First-principles data

## monoclinic Sn4PbGeSi2 (space group Cm), +1.5% isotropic strain within the (001) plane
HSEsol results
calculated VBM–CBM gap: 0.00 eV

## tetragonal Co4Ge (space group I4/m)
r²SCAN results
mean atomic volume: 11.4 Å³ per atom

## tetragonal CsK4CuO2S (space group P4/mmm), lattice fixed to that of RbK4CuO2S
MS-B86bl results
calculated minimum direct energy gap: 1.779 eV

## RbZnBi (space group P-6m2)
PET-OMat-S (machine-learned potential) results
C44: 6.20 GPa
Poisson's ratio (Hill): 0.229
polycrystalline P-wave velocity: 2.546 km/s
polycrystalline transverse sound velocity: 1.509 km/s
Debye temperature from elastic wave velocities: 147.7 K

## tetragonal AgCu5 (space group P4/mmm)
optB88-vdW results
formation energy from the elements: 0.05 eV per atom

## NbCoP (space group P-62m)
HSE06 results
calculated VBM–CBM gap: 0.00 eV

## monoclinic Ba2N2Br (space group C2/c), under uniaxial strain of -1.6% in the [100] direction
HISS results
N(E) within ~0.2 eV of E_F: 0.149 states/eV per atom
E_strained − E_unstrained: 1.004 meV per atom
σ (uniaxial, tension positive): -0.832 GPa

## rhombohedral Sn8Si7C (space group R3m)
PET-OMAD-S (machine-learned potential) results
formation energy from the elements: 0.30 eV per atom

## hexagonal Ta2Nb3N5 (space group P-6m2)
PBEsol results
C33: 826.6 GPa
C44: 242.5 GPa
Poisson's ratio (Hill): 0.220
polycrystalline P-wave velocity: 7.760 km/s
polycrystalline transverse sound velocity: 4.651 km/s
Debye temperature from elastic wave velocities: 696.4 K

## orthorhombic InSbSe3 (space group Cmc21), under uniaxial strain of -3% in the [100] direction
MACE-MPA-0+D3(BJ) (machine-learned potential) results
lowest zone-center optical phonon frequency (negative if imaginary): 26.84 1/cm

## tetragonal Cs2MoOBr5 (space group I4mm), -3% isotropic strain within the (001) plane
HSE06 results
mean atomic volume: 35.0 Å³ per atom

## tetragonal Ag2GaBO4 (space group I-4)
N12-SX results
mean atomic volume: 11.3 Å³ per atom

## ScAuAg (space group I4mm)
BEEF-vdW results
formation energy from the elements: -0.53 eV per atom

## tetragonal CuScGeS4 (space group I-4)
PBEsol results
static dielectric constant κ: 10.5

## tetragonal CrFeSe2 (space group P-4m2)
rVV10 results
remark: not the ground state
theoretical density: 5.687 g/cm³
average nearest-neighbor distance ⟨d_NN⟩: 2.413 Å
a: 3.633 Å
unit-cell parameter c: 5.879 Å
mean distance between the chromium site and the 8 closest atoms: 2.491 Å

## orthorhombic Sc3Bi2Se (space group Immm)
r²SCAN-L results
mean atomic volume: 24.9 Å³ per atom